Compound & Space group & System & Theory & Remark & Result & measured \\
\hline
Mg$_2$PI & P3m1, #156 & - & PET-MAD-S 1.6 (machine-learned potential) & - & lowest optical phonon frequency at Γ (imaginary shown as negative) 70.85 cm^-1 & - \\
SiSn & Pmma & -1.2% biaxial strain in the (100) plane & vdW-DF-C09 & - & lowest optical phonon frequency at Γ (imaginary shown as negative) -46.87 cm^-1 & - \\
perovskite Ti$_3$AlN & - & +3% uniaxial strain along [110] & r2SCAN meta-GGA & - & lowest optical phonon frequency at Γ (imaginary shown as negative) 133.8 cm^-1 & - \\
LiNbO3-type LiTaO$_3$ & - & - & GGA-PBEsol & - & lowest optical phonon frequency at Γ (imaginary shown as negative) 140.6 cm^-1; mean electronic dielectric constant ε$_∞$ 5.189; zero-frequency electronic refractive index (directional average) 2.278; double refraction (n$_e$ − n$_o$) 0.033 & electronic permittivity 4.53 (single crystal, along c, 300 K, infrared reflectivity fit), refractive index 2.175 (single crystal, at 589 nm), size of the birefringence 0.006 (single crystal, at 589 nm) \\
SrPbTi2O6 & Pmm2 & +1.5% shear strain between [001] and [100] & r2SCAN meta-GGA & - & lowest optical phonon frequency at Γ (imaginary shown as negative) 68.04 cm^-1; mean electronic dielectric constant ε$_∞$ 5.792; zero-frequency electronic refractive index (directional average) 2.407 & Pb0.5Sr0.5TiO3 (alloy): refractive index 2.27 (film, at 532 nm) \\
GaAlSb$_2$ & P3m1, #156 & -4.5% biaxial strain in the (11-20) plane & PET-OMat-S (machine-learned potential) & - & lowest optical phonon frequency at Γ (imaginary shown as negative) 35.80 cm^-1 & - \\
α-cristobalite-like CO2 & P41212 & - & GGA-PBEsol & - & lowest optical phonon frequency at Γ (imaginary shown as negative) 159.2 cm^-1; mean electronic dielectric constant ε$_∞$ 3.309 & - \\
GaAlP2 & Pmc21 & - & GGA-PBEsol & - & lowest optical phonon frequency at Γ (imaginary shown as negative) 73.61 cm^-1; mean electronic dielectric constant ε$_∞$ 9.411; zero-frequency electronic refractive index (directional average) 3.068 & - \\
CuPt-ordered GaAlAs$_2$ & R3m, #160 & +2.4% uniaxial strain along [0001] & PET-OMAD-S (machine-learned potential) & - & lowest optical phonon frequency at Γ (imaginary shown as negative) 63.03 cm^-1 & - \\
TaNbP2 & Imm2 & +1% biaxial strain in the (001) plane & GGA-PBEsol & - & lowest optical phonon frequency at Γ (imaginary shown as negative) 158.4 cm^-1 & - \\
AgAlSn & I4mm, #107 & - & MACE-MPA-0 (machine-learned potential) & - & lowest optical phonon frequency at Γ (imaginary shown as negative) -33.17 cm^-1 & - \\
3C-SiC & - & +2% uniaxial strain along [110] & GGA-PBEsol & - & lowest optical phonon frequency at Γ (imaginary shown as negative) 763.2 cm^-1; mean electronic dielectric constant ε$_∞$ 7.116; zero-frequency electronic refractive index (directional average) 2.668 & unstrained SiC (cubic, F-43m): refractive index 2.65 (at 589 nm); unstrained SiC (zincblende, F-43m): electronic permittivity 6.48 \\
Al$_2$O$_3$ & R$\bar{3}$, #148 & -3% biaxial strain in the (0001) plane & GGA-PBE & - & lowest optical phonon frequency at Γ (imaginary shown as negative) 277.2 cm^-1; mean electronic dielectric constant ε$_∞$ 3.092; zero-frequency electronic refractive index (directional average) 1.758; double refraction (n$_e$ − n$_o$) -0.019 & unstrained Al2O3 (corundum, R-3c): size of the birefringence 0.008 (ruby and sapphire varieties); unstrained Al2O3 (phase not stated): electronic permittivity 3.1 (from n squared), refractive index 1.761 (at 589 nm) \\
Ti$_3$Pd$_3$GeSi$_2$ & P$\bar{6}$2m, #189 & - & PET-OMat-S (machine-learned potential) & - & lowest optical phonon frequency at Γ (imaginary shown as negative) 90.24 cm^-1 & - \\
AlPS$_4$ & I222, #23 & +2.4% biaxial strain in the (001) plane & MACE-MPA-0+D3(BJ) (machine-learned potential) & doubtful: it relaxed to a cell whose proportions differ from the given one's by over 8% & lowest optical phonon frequency at Γ (imaginary shown as negative) 63.06 cm^-1 & - \\
RuCoNiSi$_6$ & P3m1, #156 & - & PET-OMat-S (machine-learned potential) & - & lowest optical phonon frequency at Γ (imaginary shown as negative) 80.95 cm^-1 & - \\
GeSiO$_4$ & Cmmm, #65 & +1.5% shear strain between [001] and [010] & r2SCAN meta-GGA & - & lowest optical phonon frequency at Γ (imaginary shown as negative) 194.9 cm^-1; mean electronic dielectric constant ε$_∞$ 3.609; zero-frequency electronic refractive index (directional average) 1.900 & - \\
Li$_8$Se$_3$O & Pm$\bar{3}$m, #221 & - & MACE-MPA-0 (machine-learned potential) & - & lowest optical phonon frequency at Γ (imaginary shown as negative) -176.2 cm^-1 & - \\
fluorite-type CoSi$_2$ & Fm$\bar{3}$m, #225 & +3% shear strain between [001] and [110] & GGA-PBE & - & lowest optical phonon frequency at Γ (imaginary shown as negative) 316.5 cm^-1 & - \\
2H-CrSe$_2$ & - & - & r²SCAN+rVV10 & - & lowest optical phonon frequency at Γ (imaginary shown as negative) 25.13 cm^-1 & - \\
3R-MoS2 & R3m & +1.5% biaxial strain in the (0001) plane & SevenNet-l3i5+D3(BJ) (machine-learned potential) & - & lowest optical phonon frequency at Γ (imaginary shown as negative) 247.4 cm^-1 & - \\
Ca2RuSnO6 (calcium ruthenium tin oxide) & #123 & - & SevenNet-l3i5 (machine-learned potential) & - & lowest optical phonon frequency at Γ (imaginary shown as negative) -149.4 cm^-1 & - \\
MgZnO$_2$ & Pmc2$_1$, #26 & - & rigid-ion Morse (force field) & - & lowest optical phonon frequency at Γ (imaginary shown as negative) 96.31 cm^-1 & - \\
hexagonal La$_2$O$_3$ & - & +1.5% biaxial strain in the (10-10) plane, other dimensions held & GGA-PBEsol & - & lowest optical phonon frequency at Γ (imaginary shown as negative) 98.86 cm^-1; mean electronic dielectric constant ε$_∞$ 4.833; zero-frequency electronic refractive index (directional average) 2.198 & unstrained La2O3 (P-3m1): electronic permittivity 4 (from refractive index squared), refractive index 1.89 (at 2000 nm) \\